Task: estimate the B2GP-PLYP-D3(BJ)//ωB97X-D3(BJ) result for gaseous SO (name: sulfur monoxide) (remark: the singlet is spin-contaminated, so the true gap is probably about twice this).
Answer: ΔE(triplet → singlet) excluding zero-point energy 0.33 eV

Q: What does r2SCAN-D4//ωB97X-D3(BJ) give for gaseous TiCp⁺ (triplet, cation of: (cyclopentadienyl)titanium) (remark: the singlet is spin-contaminated, so the true gap is probably about twice this)?
A: The ΔE(triplet → singlet) excluding zero-point energy is 0.44 eV.

Q: What does PBE0-D3(BJ)//ωB97X-D3(BJ) give for gaseous RuCl2(NH2)⁻ (triplet, anion of: amidodichlororuthenium) (remark: the singlet is spin-contaminated, so the true gap is probably about twice this)?
A: The ΔE(triplet → singlet) excluding zero-point energy is 0.34 eV.

Q: What does PBE0-D3(BJ)//ωB97X-D3(BJ) give for gaseous Nb(NMe2)3 (name: tris(dimethylamido)niobium)?
A: The ΔE(triplet → singlet) excluding zero-point energy is 0.34 eV.

Task: estimate the PBE0-D3(BJ)//ωB97X-D3(BJ) result for gaseous Ru(Me-amd)(CO)⁺ (triplet, cation of: carbonyl(N,N'-dimethylacetamidinato)ruthenium).
Answer: ΔE(triplet → singlet) excluding zero-point energy 0.17 eV

Task: estimate the PBE0-D3(BJ)//ωB97X-D3(BJ) result for gaseous PtO(OH)⁻ (triplet, anion of: hydroxooxoplatinum) (remark: the singlet is spin-contaminated, so the true gap is probably about twice this).
Answer: ΔE(triplet → singlet) excluding zero-point energy 0.29 eV

Q: What does B2GP-PLYP-D3(BJ)//ωB97X-D3(BJ) give for gaseous Nb(NMe2)2⁻ (triplet, anion of: bis(dimethylamido)niobium) (remark: the singlet is spin-contaminated, so the true gap is probably about twice this; spin-contaminated)?
A: The ΔE(triplet → singlet) excluding zero-point energy is 0.09 eV.

Q: What does PBE0-D3(BJ)//ωB97X-D3(BJ) give for gaseous TaCl(OMe)⁻ (triplet, anion of: chloro(methoxo)tantalum) (remark: the singlet is spin-contaminated, so the true gap is probably about twice this; a ground state's spin is unsure)?
A: The ΔE(triplet → singlet) excluding zero-point energy is 0.22 eV.

Task: estimate the B2GP-PLYP-D3(BJ)//ωB97X-D3(BJ) result for gaseous WH2Cl⁺ (triplet, cation of: chlorodihydridotungsten) (remark: the singlet is spin-contaminated, so the true gap is probably about twice this).
Answer: ΔE(triplet → singlet) excluding zero-point energy 0.32 eV

Task: estimate the r2SCAN-D4//ωB97X-D3(BJ) result for gaseous TaF(NH2)⁻ (triplet, anion of: amidofluorotantalum) (remark: the singlet is spin-contaminated, so the true gap is probably about twice this; a ground state's spin is unsure).
Answer: ΔE(triplet → singlet) excluding zero-point energy -0.06 eV

Task: estimate the ωB97M-V//ωB97X-D3(BJ) result for gaseous MoMeCl4⁻ (triplet, anion of: tetrachloro(methyl)molybdenum) (remark: the singlet is spin-contaminated, so the true gap is probably about twice this).
Answer: ΔE(triplet → singlet) excluding zero-point energy 0.36 eV

Q: What does PBE0-D3(BJ)//ωB97X-D3(BJ) give for gaseous IrCl2Br (name: bromodichloroiridium)?
A: The ΔE(triplet → singlet) excluding zero-point energy is 0.32 eV and the electronic energy of the quintet relative to the triplet is 0.42 eV.